DFT results

Co3Ag4Cu intermetallic (P2/m, No. 10) was studied in DFT (PBEsol), where its formation enthalpy equals 0.39 eV atom⁻¹.